Within PBE0-D3(BJ)//ωB97X-D3(BJ), the gas-phase abstraction reaction of O atoms with Hf(CH3O)4 to give Hf(CH3O)3(HCHO) and OH (remark: the same calculation in ωB97M-V missed its lab check on transition metals' reaction enthalpies) is found to have an enthalpy of reaction at 298 K of -44.8 kJ mol⁻¹.
Within PW6B95-D3(BJ)//ωB97X-D3(BJ), the protonolysis reaction WCl4I2(g) + HI(g) → WCl3I3(g) + HCl(g) (remark: the same calculation in ωB97M-V missed its lab check on transition metals' reaction enthalpies) is found to have an enthalpy of reaction at 298 K of 9.9 kJ mol⁻¹.
Within PBE0-D3(BJ)//ωB97X-D3(BJ), the protonolysis reaction MoF5I(g) + HI(g) → MoF4I2(g) + HF(g) (remark: the same calculation in ωB97M-V missed its lab check on transition metals' reaction enthalpies) is found to have an enthalpy of reaction at 298 K of 5.9 kJ mol⁻¹.
Within r2SCAN-D4//ωB97X-D3(BJ), the gas-phase oxidative addition Mo(EtCp)2 + CH4 → MoH(EtCp)2(CH3) (remark: the same calculation in ωB97M-V missed its lab check on transition metals' reaction enthalpies) is found to have an enthalpy of reaction at 298 K of -22.6 kJ mol⁻¹.